Crystal, System, Theory, Remark, C_Q(⁶⁷Zn) [MHz]
low-density amorphous InGaZnO4 (4.75 g/cm³), "Zn atom (bonded to 4 O at 1.89 to 2.08 Å), defect-free, quenched sample 7", LAK on r²SCAN geometries, such values missed their lab check; a learned potential made the glass, 24.5